Computed values

| Formula | Case | Theory | Remark | Result |
|---|---|---|---|---|
| bare Ru(0001) | reaction Hf(NMe2)4 → Hf(NMe2)3* + NMe2* (Hf(NMe2)4 = tetrakis(dimethylamido)hafnium) at a full inhibitor layer of CF3C2H4SH (bound by CF3C2H4SH → C3H4SF3* + ½ H2; 5.7 per nm²), less one molecule per cell,, 1.57 nm² cell, gas at 10 Pa | transition-state theory on r²SCAN+rVV10 | not checked against measurements; a surface atom is drawn up, over an unknown barrier; from a constrained structure, not a true saddle; the reference layer relaxed to a lower form; with estimated vibrations | log10 of the frequency factor for reaction of the adsorbed molecule in s⁻¹ at 250 °C 8.6; log10 of the forward rate constant from the adsorbed state (s⁻¹) at 250 °C -48.8 |
| bare TiN(100) | tris(methylcyclopentadienyl)yttrium adsorbed on a full inhibitor layer of butanethiol (bound by BuSH → C4H9S* + ½ H2; 5.6 per nm²), 1.78 nm² cell | transition-state theory on optB88-vdW//r²SCAN+rVV10 | not checked against measurements; its electronic state is in doubt; the reference layer relaxed to a lower form; with estimated vibrations | log10 of the rate constant for non-dissociative desorption in s⁻¹ at 150 °C 10.5; log10 of the rate constant for non-dissociative desorption in s⁻¹ at 250 °C 12.0; log10 of the rate constant for non-dissociative desorption in s⁻¹ at 350 °C 13.0 |
| Cu (111), bare | reaction HfCp(NMe2)3 → C11H22HfN3* + H* (by C-H scission; HfCp(NMe2)3 = (cyclopentadienyl)tris(dimethylamido)hafnium) at a full inhibitor layer of butanoic acid (bound by nPrCOOH → C4H7O2* + ½ H2; 6.1 per nm²), 1.48 nm² cell | r²SCAN+rVV10 | not checked against measurements; a surface atom is drawn up, over an unknown barrier; from a constrained structure, not a true saddle; the inhibitors move aside, over an unknown barrier | transition-state level, with the zero of energy at the separated reactants 3.29 eV; activation barrier relative to the adsorbed state 3.84 eV; inhibitor-induced shift in transition-state energy (inhibited minus uninhibited surface, each at its best site) 3.94 eV |
| W (110), bare | reaction Mo(cht)(CO)3 → Mo(cht)(CO)2* + CO* (Mo(cht)(CO)3 = tricarbonyl(cycloheptatriene)molybdenum) at a full inhibitor layer of pyridine (bound by pyridine → C5H4N* + ½ H2; 4.7 per nm²), 1.48 nm² cell, gas at 10 Pa | transition-state theory on rev-vdW-DF2//r²SCAN+rVV10 | not checked against measurements; a higher saddle may lie on the way; the inhibitors move aside, over an unknown barrier; with estimated vibrations | log₁₀ of the net reaction rate per surface site (s⁻¹) at 150 °C, side reactions ignored -31.2; log₁₀ of the net reaction rate per surface site (s⁻¹) at 250 °C, side reactions ignored -26.1; log₁₀ of the net reaction rate per surface site (s⁻¹) at 350 °C, side reactions ignored -22.6 |
| amorphous HfO₂ surface with an OH density of 6.7 nm⁻² | HfCl4 adsorbed on a full inhibitor layer of phenylphosphonic acid (bound by PhPO3H2 + OH* → PC6H5O3* + H* + H2O; 3.3 per nm²), 1.19 nm² cell | rev-vdW-DF2//r²SCAN+rVV10 | not checked against measurements; includes a rearrangement of the surface; it binds more strongly between the inhibitors; one patch of a glass that a learned potential made | adsorption energy for molecular (undissociated) adsorption, negative if favourable -0.84 eV |
| amorphous SiO₂ surface with an OH density of 4.1 nm⁻² | tricarbonyl(trimethylenemethane)ruthenium adsorbed on a full inhibitor layer of octylphosphonic acid (bound by OctPO3H2 + OH* → PC8H18O3* + H2O; 4.1 per nm²), 1.45 nm² cell | optB88-vdW//r²SCAN+rVV10 | not checked against measurements; one patch of a glass that a learned potential made; the slab has a lower form | adsorption energy for molecular (undissociated) adsorption, negative if favourable -0.78 eV |
| β-Si3N4(0001) with 6.0 OH and 6.0 NH per nm², carrying the product of O-H* + Ru(cymene)(chd) → O-Ru(cymene)(chd·H)* | reaction Ru(cymene)(chd·H)* + H2 → RuH(cymene)* + chd·H2, 1.50 nm² cell | r²SCAN+rVV10 | not checked against measurements; the slab has a lower form | E(adsorbed products) − E(separated reactants) -0.31 eV; ΔE_rxn (separated reactants → separated products) 0.19 eV; energy of the separated products relative to the separated reactants, with surface annealing 0.06 eV; gaseous product desorption energy 0.50 eV |
| Si0.5Ge0.5(100)-(2×1), with one H on each dimer atom | reaction Ge-H* + SiH3Cl → Ge-Cl* + SiH4, 1.22 nm² cell | optB88-vdW//r²SCAN+rVV10 | r2SCAN+rVV10 missed its lab check on barriers; one random arrangement of the alloy | activation barrier relative to the adsorbed state 1.40 eV; transition-state level, with the zero of energy at the separated reactants 1.05 eV |